CaCuHSi in P-6m2, no. 187 by r2SCAN → net spin moment 0.00 μ_B/atom
CaPt2Si in P6222, no. 180 by r2SCAN → net spin moment 0.00 μ_B/atom
RuRhP2 in P21/m by r2SCAN → net spin moment 0.00 μ_B/atom
SrSn2Cl6 in P-62m by r2SCAN+rVV10 → net spin moment 0.00 μ_B/atom
Cs3SbSe4 in R3c, no. 161 by r2SCAN+rVV10 → net spin moment 0.00 μ_B/atom
Br6CdTl4 in Im-3m, no. 229 by r2SCAN+rVV10 → net spin moment 0.00 μ_B/atom
Rb3ScOF4 in Immm by r2SCAN → net spin moment 0.00 μ_B/atom
AlGeTe3 in R-3, no. 148 by r2SCAN+D4 → net spin moment 0.00 μ_B/atom
PdS2Sr in Cmcm, no. 63 by r2SCAN → net spin moment 0.00 μ_B/atom
CoSiP3 in P21 by r2SCAN → net spin moment 0.00 μ_B/atom
Cu2Te2Tl in I4/mmm, no. 139 by r2SCAN+rVV10 → net spin moment 0.00 μ_B/atom
H6K2Pt in Fm-3m, no. 225 by r2SCAN → net spin moment 0.00 μ_B/atom